DFT results

- Co4Cu in I4/m, (101) surface, 8.9 Å film: GAM net magnetic moment 1.47 μB per atom
- InAg2Y, film, in (110) orientation,, approx. thickness 10 Å, Cu instead of the outermost Ag: DFT-r2SCAN density of states within about 0.2 eV of the Fermi level 0.518 states/eV per atom
- MoPd2 in R-3m, (10-11) surface, 11.9 Å film: DFT-PBEsol density of states within about 0.2 eV of the Fermi level 1.142 states/eV per atom
- In2CuCo in P6/mmm: DFT-r2SCAN density of states within about 0.4 eV of the Fermi level 0.361 states/eV per atom, spin polarisation near the Fermi level -25.40 %, largest spin moment on one atom 1.645 μB
- TaRhO4 in P2/c, (001) facet, d_slab = 5.1 Å: DFT-r2SCAN surface energy 1.66 J/m²
- orthorhombic copper metagermanate, Mg atom occupying a Ge lattice site, site fraction 1/6: DFT-r2SCAN (remark: not the ground state) net spin moment of the cell 4 μB, largest spin moment on one atom 0.673 μB
- CuIrMg4 in I422, Cd atom occupying a Mg lattice site, site fraction 1/32: BLYP density of states within about 0.4 eV of the Fermi level 0.272 states/eV per atom
- Hf2PtGe2 in C2/m, (010) surface, 4.0 Å film: SevenNet-0 (machine-learned potential) surface energy 1.50 J/m²
- In3PAsSb in Pm: PET-MAD-S 1.6+D3(BJ) (machine-learned potential) shear modulus (Hill average) 24.51 GPa, Young's modulus (Hill average) 64.08 GPa, Poisson's ratio (Hill average) 0.307, Vickers hardness (empirical estimate) 3.701 GPa
- CaCo2SiGe in I4mm, As substituting for Si, 1 in 5: DFT-HSE06 (remark: doubtful: it includes the strain energy of another functional's geometry) substitution energy -0.23 eV
- SnZnTi2 in I4/mmm, (100) facet, d_slab = 6.0 Å: DFT-HSE06 calculated band gap 0.00 eV
- CaBaSi in Pnma, (100) facet, d_slab = 16.9 Å: HISS+SOC electron affinity 3.66 eV
- CoFe3Mn in Imm2, (010) facet, d_slab = 5.2 Å: DFT-HSE06 calculated band gap 0.00 eV
- In2ZnBa5, film, in (010) orientation,, about 7 Å thick, orientation given in the ordered crystal's axes, with lanthanum in place of the outermost barium: DFT-HSE06 work function 2.53 eV
- VSrO3 in P21/m, (010) facet, d_slab = 7.9 Å: DFT-HSE06 ionization potential 4.64 eV
- YInO3 in P63cm, W substituting for Y (site 2 of 2), 1 in 6: optB88-vdW (remark: doubtful: it includes the strain energy of another functional's geometry) substitution energy 7.48 eV
- LaPd2ZnHg in F222: MACE-MPA-0 (machine-learned potential) volume 21.3 Å³ per atom
- Cr2Mo in P63/mmc, neutral C interstitial, 36-atom simulation cell, Cr-rich chemical potentials: DFT (LDA) (remark: doubtful: it includes the strain energy of another functional's geometry) formation energy -0.11 eV
- CdMgSe2 in P-4m2: DFT-PBEsol mean electron effective mass 0.13 electron masses
- MoVP2 in P-3m1, neutral missing vanadium atom, supercell size: 36 atoms: PBEsol+DMFT largest lasting moment of a d shell in the paramagnet 0.208 μB, largest instantaneous moment of a d shell 1.855 μB
- Al4Rh5Zr, film, in (101) orientation,, ca. 9 Å thick, in the ordered crystal's own setting: DFT-HSE06 density of states within about 0.2 eV of the Fermi level 0.300 states/eV per atom
- AuTa4 in Fmmm: EAM (force field) (remark: doubtful: it relaxed to a cell whose proportions differ from the given one's by over 8%) lowest optical phonon at the zone centre (negative if imaginary) 29.82 cm⁻¹
- Al2GaN2P in P3m1, (11-20) facet, d_slab = 6.7 Å: DFT-r2SCAN surface energy 0.83 J/m²
- W2Ta6SeSTe14 in Pm: MS-PBEl (remark: doubtful: it includes the strain energy of another functional's geometry) formation energy -0.28 eV per atom